SiOCH, modeled as methylated amorphous SiO2 with 2.8 Si-CH3 and 1.4 OH per nm², reaction O-H* + SiH4 → O-SiH3* + H2, surface cell area 1.45 nm², p = 10 Pa / transition-state theory on r²SCAN+rVV10 (remark: not checked against measurements; one patch of a glass that a learned potential made; the slab may have a lower form) / log10 of the prefactor of desorption of the gaseous product in s⁻¹ (250 °C): 11.9 / log10 of the rate constant of desorption of the gaseous product in s⁻¹ (250 °C): 12.4
Si(100)-(2×1), with one H on each dimer atom, reaction Si-H* + BuPO3H2 → Si-O2P(OH)Bu* + H2 (BuPO3H2 = butylphosphonic acid), 1.18 nm² cell, gas at 10 Pa / transition-state theory on r²SCAN+rVV10 (remark: not checked against measurements) / log10 of the prefactor of desorption of the gaseous product in s⁻¹ (250 °C): 12.3 / log10 of the rate constant of desorption of the gaseous product in s⁻¹ (250 °C): 12.7
a-Si3N4 slab terminated by NH2 (4.3 nm⁻²) and NH (4.3 nm⁻²), reaction N-H* + SiH4 → N-SiH3* + H2, surface cell area 1.16 nm², p = 10 Pa / transition-state theory on r²SCAN+rVV10 (remark: not checked against measurements; its edge-sharing tetrahedra may be unusually reactive; one patch of a glass that a learned potential made; the slab has a lower form) / log10 of the prefactor of desorption of the gaseous product in s⁻¹ (250 °C): 12.6 / log10 of the rate constant of desorption of the gaseous product in s⁻¹ (250 °C): 12.7
H-passivated Ge(100)-2×1 with each dimer atom bonded to one H, reaction Ge-H* + GeH4 → Ge-GeH3* + H2, surface cell area 1.28 nm², p = 10 Pa / transition-state theory on r²SCAN+rVV10 (remark: not checked against measurements; other bonds change too) / log10 of the prefactor of desorption of the gaseous product in s⁻¹ (250 °C): 11.7 / log10 of the rate constant of desorption of the gaseous product in s⁻¹ (250 °C): 12.3